Calculated properties

- gaseous SnCl3(OH)⁺, doublet, cation of: trichloro(hydroxo)tin: ωB97X-D3(BJ) largest angle subtended at Sn by Cl and O 112 deg
- gaseous SnCl3(OSiH3)⁻, doublet, anion of: trichloro(siloxo)tin: ωB97X-D3(BJ) largest angle subtended at Sn by Cl and O 99 deg